compound  case  functional  remark  result
4H-type SrTiO<sub>3</sub>  stress-free, space group Cmc21  HSE06 on r²SCAN+rVV10 geometries  not checked against measurements; the 4H hexagonal cell's phonons weren't tested  calculated energy band gap 3.94 eV
wurtzite-structure Al<sub>0.75</sub>Sc<sub>0.25</sub>N with 16.7% of its cation sites occupied by La  (0001) film, -1% epitaxial strain, one Al<sub>28</sub>Sc<sub>12</sub>La<sub>8</sub>N<sub>48</sub> SQS supercell  r²SCAN+rVV10  the same calculation in HSE06 missed its lab check  calculated energy band gap (counting any defect levels) 2.51 eV
polar Pca2₁ phase of ZrO<sub>2</sub> with 6.25 cat.% Ce  (111) film, 0% biaxial strain, Zr<sub>30</sub>Ce<sub>2</sub>O<sub>64</sub> SQS cell, homogeneous polarization switching via the tetragonal phase  HSE06 on r²SCAN+rVV10 geometries  -  calculated energy band gap (at the transition state) 4.16 eV
tetragonal (P42/nmc) ZrO2 with Al on 6.25% of the cation sites and compensating vacancies on 1.56% of the O sites  clamped to the polar phase's (001) plane at -3% biaxial strain, in its own lowest orientation, one quasi-random Zr30Al2O63 cell  HSE06 on r²SCAN+rVV10 geometries  not checked against measurements  calculated energy band gap (counting any defect levels) 5.35 eV
antipolar orthorhombic (Pbca) Hf0.5Zr0.5O2 with Ca on 6.25% of the cation sites and Nb on 12.5% of the cation sites  stress-free, one quasi-random Hf13Zr13Nb4Ca2O64 cell  HSE06 on r²SCAN+rVV10 geometries  not checked against measurements  calculated energy band gap (counting any defect levels) 4.19 eV
polar orthorhombic (Pca21) ZrO2 with Nd on 6.25% of the cation sites and compensating vacancies on 1.56% of the O sites  stress-free, one quasi-random Zr30Nd2O63 cell  HSE06 hybrid DFT  not checked against measurements; 4f levels left out  calculated energy band gap (counting any defect levels) 4.89 eV
wurtzite Al0.67Sc0.33N with Mg on 8.33% of the cation sites and Ti on 8.33% of the cation sites  stress-free, one quasi-random Al24Sc16Ti4Mg4N48 cell  HSE06 hybrid DFT  this method missed its lab check  calculated energy band gap (counting any defect levels) 3.16 eV
TiO<sub>2</sub> with a rutile-type crystal structure  pseudomorphic (111) film on SnO<sub>2</sub>, Cc symmetry  r²SCAN+rVV10  not checked against measurements  calculated energy band gap 2.53 eV
polar orthorhombic (Pca21) Hf0.5Zr0.5O2 with Sc on 6.25% of the cation sites and W on 3.12% of the cation sites  stress-free, one quasi-random Zr15Hf14Sc2WO64 cell  HSE06 hybrid DFT  not checked against measurements  calculated energy band gap (counting any defect levels) 4.15 eV
rutile TiO<sub>2</sub> supercell (8 formula units) with 4 Al and 4 Ta substituting for Ti atoms  lowest-energy configuration found, relaxed to zero stress, space group P-421m  HSE06 on r²SCAN+rVV10 geometries  not checked against measurements  calculated energy band gap 4.34 eV
MgO (rock salt)  (111) epitaxial film at a biaxial misfit strain of +1%, R-3m phase  G0W0@PBEsol on r²SCAN+rVV10 geometries  not checked against measurements  calculated energy band gap 7.53 eV
HfO<sub>2</sub> (polar orthorhombic, Pca2_1) co-doped with Al on 12.5% and Ce on 6.25% of cation sites, with charge-compensating vacancies on 3.12% of the O sublattice  fully relaxed Hf<sub>26</sub>Al<sub>4</sub>Ce<sub>2</sub>O<sub>62</sub> supercell, one special quasi-random structure  HSE06 hybrid DFT  not checked against measurements; the polar phase is strongly distorted  calculated energy band gap (counting any defect levels) 3.59 eV